MoCl5 adsorbed on a full inhibitor layer of benzenethiol (bound by PhSH → C6H5* + S* + ½ H2; 2.0 per nm²) on bare tungsten(110) (A = 1.48 nm² per cell) was studied in transition-state theory on rev-vdW-DF2//r²SCAN+rVV10 (remark: not checked against measurements; the inhibitors move aside, over an unknown barrier; with estimated vibrations), where its Arrhenius parameter Ea of molecular desorption at 400 °C equals 1.75 eV, its base-10 logarithm of the rate constant for desorption of the intact molecule in s⁻¹ at 250 °C equals 1.8, its base-10 logarithm of the rate constant for desorption of the intact molecule in s⁻¹ at 400 °C equals 5.6 and its base-10 logarithm of the rate constant for desorption of the intact molecule in s⁻¹ at 550 °C equals 7.9. the electron-attachment-induced cleavage of vapor-phase GaHI into neutral GaH and the atomic iodine anion was studied in PBE0-D3(BJ)//ωB97X-D3(BJ) (remark: not checked against measurements), where its thermochemical threshold at 0 K equals -1.10 eV. Within HSE06 on r²SCAN geometries, an In atom (bonded to 6 O; 3.63 Å from the defect) at an O vacancy (charge +2; the missing O was bonded to 2 In, 1 Ga and 1 Zn; nearest metals Ga at 2.0 Å, In at 2.1 Å, In at 2.5 Å, Zn at 2.6 Å and Zn at 3.2 Å) in amorphous In-Ga-Zn oxide (In:Ga:Zn = 4:2:3) (remark: such values missed their lab check, which had only other elements; a learned potential made the glass) is found to have a ¹¹⁵In C_Q of 170 MHz. an excess Rb atom dissolved in fluorosilicate glass (SiOF) at 7% F (+1 charge state, Fermi level at the middle of the gap, averaged over supercells using the most stable site in each) was studied in DD-PBE0 on r²SCAN geometries (remark: not checked against measurements; the glass is a bond-switching model), where its formation energy with μ_Rb set to the energy of an isolated Rb atom equals -3.93 eV. An ordered monolayer of the phosphonic acid C8H19O3P (R-PO(OH)2 → RPO3H* + H*, R = octyl, H* on a surface anion) on bare α-Al2O3(0001) was studied in r²SCAN+rVV10 on rev-vdW-DF2 geometries (remark: this kind of calculation missed its lab check; at one density or more, protons moved, so the layer isn't quite the equation's product; at one density or more, includes a rearrangement of the surface), where its energetically most favorable coverage on a per-molecule basis (out of 2.56, 3.41 and 5.11) equals 2.56 molecules/nm². the gas-phase reaction Ir(iPr-amd)(chd) → Ir(iPr-amd) + chd (chd: 1,3-cyclohexadiene, iPr-amd: N,N'-diisopropylacetamidinato) was studied in ωB97M-V//PBE0-D3(BJ) (remark: not checked against measurements), where its BDE at 298 K equals 404.6 kJ mol⁻¹, its Gibbs energy change on reaction at 298 K and 1 bar equals 343 kJ mol⁻¹, its Gibbs energy change on reaction at 500 K and 1 bar equals 300 kJ mol⁻¹ and its Gibbs energy change on reaction at 700 K and 1 bar equals 257 kJ mol⁻¹. C at the coincidence interface of Cu(111) with Ta-terminated rock-salt TaN(111) (one solute atom per 0.72 nm², matched at 13:9 surface cells, rotated by 13.9°, TaN strained by -2.3% and -2.3%) was studied in r2SCAN meta-GGA (remark: not checked against measurements; an idealized interface, with no sites tried inside the TaN; the partner has distorted; the conductor would break within itself first), where its surface segregation energy of an interstitial solute from bulk Cu onto the TaN fracture surface (< 0 when bound) equals -3.45 eV. The reaction Hf* + 4 F* + 2 SiBr4(g) → Hf vacancy + HfF2Br2(g) + 2 SiFBr3(g) at a top Hf atom (originally bonded to already come out onto the surface, 6.3 Å from its site, and has 6 F) on surface-fluorinated monoclinic HfO2(-111) (F coverage: 18.3 atoms/nm²) (for a reconstructed variant of the surface, lateral cell area 1.31 nm²) was studied in ωB97M-V//r²SCAN+rVV10 (remark: r2SCAN+rVV10 missed its lab check on which materials etch; the surface has many rebuilt forms, and lower ones may exist; the surface is metastable, as it has a lower form), where its overall ΔE per removed atom equals 2.24 eV. Si3Ge (space group P-4m2) in which As replaces 3.12% of the Ge atoms (3.8×10²⁰ cm⁻³) (periodically doped ordered alloy, neutral impurities, r2SCAN cell parameters from before doping, excluding SOC) was studied in LAK on r²SCAN geometries (remark: not checked against measurements), where its rms electron–impurity matrix element times supercell volume at momentum transfer 0.57 Å⁻¹, 0.21 eV from the band edge equals 31 eV Å³. B at the [001] Σ13 (510) symmetric tilt grain boundary in bcc Mo (Mo-site substitution, d = 1.3 Å from the GB plane, GB area per solute 0.76 nm²) was studied in r2SCAN meta-GGA (remark: this method missed its lab check), where its impurity segregation energy, bulk Mo interstitial site as zero (negative = exothermic segregation) equals -2.11 eV. BH2F adsorbed on Rh(211) was studied in optB88-vdW//rev-vdW-DF2 (remark: the same calculation in rev-vdW-DF2 missed its lab check; some starts fell apart, so it may be short-lived), where its surface binding energy of the adsorbate, Eb (negative if bound) equals -1.93 eV and its ΔE_form with BH3, HF and H2 gases as the energy reference equals -3.38 eV. Within r²SCAN on r²SCAN+rVV10 geometries, a freestanding anatase (I41/amd) TiO2 (001) slab with 6 cation layers (2×2 supercell, 1 H2O adsorbed on each surface per 57 Å² cell) (remark: the same calculation in r2SCAN+rVV10 missed its lab check) is found to have a surface energy σ (mean of both faces, relative to the crystal and free H2O at 0 K) of 0.80 J/m2 and an average adsorption energy E_ads per H2O molecule, referenced to the clean slab (negative if favourable) of -1.341 eV. Within CCSD(T)//ωB97X-D3(BJ), the gas-phase dissociative ionization e⁻ + RuMe(CO) → Ru(CO) + CH3⁺ + 2 e⁻ (remark: not checked against measurements; some of this molecule's thresholds have a large triples correction) is found to have a thermochemical threshold at 0 K of 12.19 eV. F⁻-mediated aqueous Si–N bond hydrolysis in the Si(OH)3-NHSiH3 cluster model of SiN_x (microsolvated by 3 extra waters, 1 mol/L etchant, associative route, not the most favorable path found) was studied in ωB97M-V/C-PCM//B3LYP-D4 (remark: this method missed its lab check; ωB97M-V's Si-N barriers are far below those from measured etch rates), where its effective activation Gibbs energy at 25 °C (maximum rise above the lowest preceding minimum, reactants included) equals 89.2 kJ mol⁻¹. Substitutional Mn (Mn(Si)) in diamond cubic silicon in Fd-3m, #227 (charge +1, spin 1, about Td symmetry, nucleus: Si with 4 Si at 2.35 to 2.36 Å, 3.88 Å from the atom with the most spin, mean of 12 alike) was studied in DD-PBE0 on HSE06 geometries (remark: may be spin-contaminated; the isotropic part lacks core polarization), where its ²⁹Si isotropic hyperfine coupling constant equals -6.07 MHz and its ²⁹Si dipolar hyperfine coupling T (A∥ = a_iso + 2T) equals 0.46 MHz. polar orthorhombic (Pca21) HfO2 ((011) film, equibiaxial strain -3%, single domain, long axis labelled 1, polarization axis labelled 3 with its sense taken from the fluorite parent) was studied in r2SCAN meta-GGA (remark: not checked against measurements), where its elastic tensor component C44 equals 93 GPa, its elastic tensor component C55 equals 107 GPa and its elastic tensor component C66 equals 154 GPa. An O atom (bonded to 1 In, 2 Ga and 1 Zn; 2.99 Å from the defect) at an O vacancy (charge +2; the missing O was bonded to 2 Ga and 1 Zn; nearest metals Zn at 2.1 Å, Ga at 2.3 Å, Ga at 2.8 Å, Zn at 3.1 Å and In at 3.1 Å) in amorphous phase of In-Ga-Zn-O with 2:1:2 cation stoichiometry was studied in HSE06 on r²SCAN geometries (remark: such values missed their lab check; a learned potential made the glass), where its C_Q(¹⁷O) equals -2.54 MHz. Within r2SCAN meta-GGA, an extra Ru atom in amorphous Si4O5N2 (charge +2, mean over cells' lowest sites) (remark: this method missed its lab check; a learned potential made the glass) is found to have a d_min(Ru–X), X = any neighbouring atom of 2.01 Å. an isolated pair of neutral B and Sb atoms (lowest electronic state found, relative to the separate atoms) was studied in scalar-relativistic ωB97M-V (remark: not checked against measurements), where its interatomic potential at 0.4 Å equals 1016.3 eV, its interatomic potential at 0.45 Å equals 754.0 eV, its interatomic potential at 0.5 Å equals 567.7 eV, its interatomic potential at 0.6 Å equals 326.2 eV, its interatomic potential at 0.7 Å equals 192.0 eV and its interatomic potential at 0.8 Å equals 117.3 eV. the gas-phase dissociative electron attachment e⁻ + ZrH3(SH) → ZrH2(SH) + H⁻ was studied in ωB97M-V//ωB97X-D3(BJ) (remark: not checked against measurements), where its thermochemical threshold at 0 K equals 2.28 eV. The reaction Si-O + H2O → Si-OH + H-O of one molecule with one Si-O bond in amorphous Si4O5N2 (at one 1.61 Å bond picked as typical, with the attacked Si bonded to 3 O and 1 N, and the leaving O to 2 Si at an angle of 149° to the bond) was studied in PBE0-D3(BJ) on r²SCAN+rVV10 geometries (remark: the same calculation in r2SCAN+rVV10 missed its lab check on reaction energies; a learned potential made the glass; other bonds change too), where its reaction energy relative to the gas-phase molecule and the pristine glass (negative = exothermic) equals 1.15 eV. Within scalar-relativistic r²SCAN, the Cl + Rh system (two neutral atoms in free space) (lowest-energy spin-unrestricted solution found) is found to have a ⟨S²⟩ value at R = 0.6 Å of 0.00, a ⟨S²⟩ value at R = 0.7 Å of 0.00, a ⟨S²⟩ value at R = 0.8 Å of 0.00, a ⟨S²⟩ value at R = 0.9 Å of 0.00, a ⟨S²⟩ value at R = 1 Å of 2.01 and a ⟨S²⟩ value at R = 1.1 Å of 2.01. Within PBEsol on HSE06 geometries, a N dopant on an O site next to a F dopant on an O site (N(O)–F(O)) in monoclinic IGZO in P2/m, #10 (Ga and Zn ordered in rows, charge +1, spin 1/2, on the O site with 2 Ga and 2 Zn at a mean 2.03 Å and the O site with 3 In and 1 Zn at a mean 2.12 Å, about Cs symmetry, nucleus: O with 2 Ga at 1.88 to 2.21 Å and 2 Zn at 1.96 to 1.98 Å, 2.79 Å from the atom with the most spin, mean of 2 alike) is found to have a ¹⁷O A_iso of -11.4 MHz, a ¹⁷O dipolar hyperfine coupling T (A∥ = a_iso + 2T) of -7.03 MHz, a ¹⁷O quadrupole coupling constant of 2.84 MHz and an atomic spin population (Voronoi partitioning) of 0.041 electrons. An N atom (in N2; bonded to N) of reacted N2O (split into N2 (on Ir) and O (on Ir)) on bare Ir(111) (coverage 0.98 per nm²) was studied in RPBE ΔSCF on r²SCAN+rVV10 geometries (remark: other products may be lower), where its N 1s core-level binding energy relative to EF (calibrated against one experimental peak) equals 398.82 eV.